DFT results

We ran r²SCAN on In3Ag2CuMg3 [P-62m] and found that its volume is 19 Å³ per atom.